First-principles data

formula; symmetry; case; method; mean nearest-neighbour distance [Å]; shortest Cr–neighbor distance in the first coordination shell [Å]; maximum first-shell bond length around chromium [Å]
C3H6CrN2O6; P21/m; -2.25% biaxial strain in the (001) plane, other dimensions held; r2SCAN+rVV10; 1.194; 1.561; 1.561